Within r2SCAN, Ga6Au3Y2 (space group P-62m) is found to have a principal component of the electric field gradient at the yttrium site of -2.28 ×10²¹ V/m² and an asymmetry parameter of the electric field gradient at Y of 0.00. Within r2SCAN, CuPd3Hf2 (space group P4mm) is found to have a reflectance at a wavelength of 450 nm of 42 %, a reflectance at a wavelength of 550 nm of 37 %, a reflectance at a wavelength of 633 nm of 32 % and a reflectance at a wavelength of 650 nm of 32 %. Within HSE06, Hg2P3Cl (space group C2/c) is found to have a calculated band gap Eg of 1.7 eV. tapiolite iron(II) tantalate was studied in r²SCAN+U, where its principal component of the electric field gradient at the iron site equals 17.4 ×10²¹ V/m², its asymmetry parameter of the electric field gradient at Fe equals 0.29, its principal component of the electric field gradient at the tantalum site equals 7.27 ×10²¹ V/m², its asymmetry parameter of the electric field gradient at Ta equals 0.05, its Ta NQCC (absolute value) equals 557 MHz and its Ta NQR frequency ν_NQR (highest line) equals 119 MHz. Within r2SCAN, Sn2Ni9Nb (space group P4/mmm) is found to have an average QTAIM atomic volume of Nb of 12.1 Å3, an average QTAIM atomic volume of Ni of 11.8 Å3 and an average QTAIM atomic volume of Sn of 14.9 Å3. K2ZrB2O6 (space group R-3m) was studied in r2SCAN, where its electron DOS effective mass equals 1.2 m₀, its CB effective density of states at 300 K equals 3.2e+19 cm^-3, its CB1–CB2 separation equals 0.70 eV, its hole effective mass mp* equals 1.8 m₀, its mh* (DOS) equals 2.8 m₀ and its NV (300 K) equals 1.2e+20 cm^-3. CaZn(TeO3)2 (space group C2/c) was studied in r²SCAN+rVV10, where its principal component of the electric field gradient at the calcium site equals -2.69 ×10²¹ V/m², its asymmetry parameter of the electric field gradient at Ca equals 0.32, its Ca NQCC (absolute value) equals 2.66 MHz, its Ca NQR frequency ν_NQR (highest line) equals 0.564 MHz, its principal component of the electric field gradient at the zinc site equals -5.39 ×10²¹ V/m² and its asymmetry parameter of the electric field gradient at Zn equals 0.33. AlYB4 (space group Pbam) was studied in r2SCAN, where its principal component of the electric field gradient at the yttrium site equals -1.17 ×10²¹ V/m², its asymmetry parameter of the electric field gradient at Y equals 0.70, its principal component of the electric field gradient at the aluminum site equals 0.84 ×10²¹ V/m², its asymmetry parameter of the electric field gradient at Al equals 0.06, its Al NQCC (absolute value) equals 2.99 MHz and its Al NQR frequency ν_NQR (highest line) equals 0.895 MHz. Within r2SCAN, Y8PtAs3Se4 (space group R-3m) is found to have a resistivity–mean free path product along the worst axis of 35.4 ×10⁻¹⁶ Ω m² and a spin polarisation of the current of -7 %. Within r²SCAN+rVV10, BiY4TeSe2 (space group P2/m) is found to have an electronic density of states at the Fermi level N(EF) of 0.39 per eV per atom. Within r²SCAN+U, Sn2NpNiO8 (space group Cmmm) is found to have a CBM effective mass of 3.90 m₀. τ2-Al9Cr3Si was studied in r2SCAN, where its mean atomic volume equals 15 A^3/atom. Au2Pd9Nb (space group P4/mmm) was studied in r2SCAN, where its shear modulus equals 55.3 GPa, its elastic modulus equals 151 GPa, its Poisson's ratio equals 0.36, its density ρ equals 12.9 g/cc, its K equals 184 GPa and its universal anisotropy factor AU equals 1.3. Sc2CeRb2Se6 (space group C2/m) was studied in r²SCAN+rVV10, where its shear modulus equals 19.2 GPa, its elastic modulus equals 48.5 GPa, its Poisson's ratio equals 0.26, its density ρ equals 4.33 g/cc, its K equals 33.9 GPa and its universal anisotropy factor AU equals 0.81. Au4PdMn (space group C2/m) was studied in r2SCAN, where its total DOS at the Fermi energy calculated with SOC equals 0.33 per eV per atom. Sn4Zn3MgSr2 (space group P-4m2) was studied in r2SCAN, where its total DOS at the Fermi energy calculated with SOC equals 0.21 per eV per atom. Zn8Au3Pt (space group Fmmm) was studied in r2SCAN, where its bulk modulus equals 73 GPa. SrCd(OH)2Cl2 (space group P3m1) was studied in r²SCAN+rVV10 shifted to the HSE06 gap, where its direct optical absorption onset E_onset at 1 μm⁻¹ equals 5.01 eV, its calculated absorption onset relative to the band gap equals 0.27 eV, its direct optical absorption onset E_onset at 10 μm⁻¹ equals 5.57 eV, its direct-transition absorption coefficient α(589 nm) equals 0.00 per μm and its ideal solar cell efficiency for a 0.5 μm thick absorber with direct absorption only equals 0.0 %. Zr2HfGe2 (space group P4/mbm) was studied in r2SCAN, where its resistivity–mean free path product along the worst axis equals 18.2 ×10⁻¹⁶ Ω m². Within r2SCAN, Am2Ca3Sb3O14 (space group C2/m) is found to have an Am-projected spin moment magnitude from a calculation with spin-orbit coupling of 4.83 μB and a total spin moment M_spin with spin–orbit coupling (SOC) of 10.67 μB per formula unit. Within r²SCAN+rVV10, La10Sb3Se7 (space group C2/m) is found to have a plasma frequency of 3.91 eV, a vF,rms of 5.93 ×10⁵ m/s, an interconnect figure of merit ρλ of 19.8 ×10⁻¹⁶ Ω m², a min. plasma freq. of 3.76 eV, a largest principal plasma frequency of 4.04 eV and a product of resistivity and electron mean free path along the most favourable axis of 18.4 ×10⁻¹⁶ Ω m². Within r2SCAN, Ga4Zn3Ba (space group P4/mmm) is found to have an E_f of -0.2 eV/atom. Within r2SCAN, GaLaGe2 (space group P4/mmm) is found to have an electronic density of states at the Fermi level N(EF) of 0.39 per eV per atom. Within r2SCAN, Re3Y2Si5 (space group P4/mnc) (remark: metallic, and in good metals electrons carry most of the heat) is found to have a bulk modulus divided by modulus of rigidity of 1.81, a speed of longitudinal sound waves of 5.86 km/s, a transverse elastic wave velocity vt of 3.30 km/s, an average sound velocity of 3.67 km/s, a θD of 429 K and a minimum lattice thermal conductivity κ_min of 1.1 W m⁻¹ K⁻¹.